{"compound": "BiMnO3", "space_group": "R-3, no. 148", "method": "r²SCAN+U", "net magnetic moment [μB/atom]": 0.80, "observed": "BiMnO3 (phase not stated): saturation moment per atom = 0.72 μB (bulk, low temperature, per perovskite unit cell)"}
{"compound": "Eu3AsBr3", "space_group": "Pm-3m, no. 221", "method": "r²SCAN+rVV10", "net magnetic moment [μB/atom]": 3.00}
{"compound": "CeCoPa2O8", "space_group": "P42/nnm, no. 134", "method": "r²SCAN+U", "net magnetic moment [μB/atom]": 0.00}
{"compound": "elpasolite Rb2NaFeF6", "method": "r²SCAN", "net magnetic moment [μB/atom]": 0.00}
{"compound": "CsBa3SnCl3", "space_group": "Pm-3m", "method": "HSEsol", "net magnetic moment [μB/atom]": 0.00}
{"compound": "CuMn2F6", "space_group": "P42/mnm, no. 136", "method": "r²SCAN+U", "remark": "the magnetic order is undecided", "net magnetic moment [μB/atom]": 1.00}
{"compound": "Ca5(BO3)3F", "space_group": "Cm", "method": "r²SCAN", "net magnetic moment [μB/atom]": 0.00}
{"compound": "Mn2AlOsO6", "space_group": "P21/c, no. 14", "method": "r²SCAN+U", "net magnetic moment [μB/atom]": 0.70}
{"compound": "TeI2", "space_group": "Pnma", "method": "r²SCAN+rVV10", "net magnetic moment [μB/atom]": 0.00}
{"compound": "Ba3In3Ge20", "space_group": "P42/mmc, no. 131", "method": "r²SCAN", "net magnetic moment [μB/atom]": 0.00}
{"compound": "BaMnCuP2", "space_group": "P42/mmc, no. 131", "method": "r²SCAN", "net magnetic moment [μB/atom]": 0.80}
{"compound": "BaSi3P2Se4", "space_group": "C2", "method": "r²SCAN+rVV10", "net magnetic moment [μB/atom]": 0.00}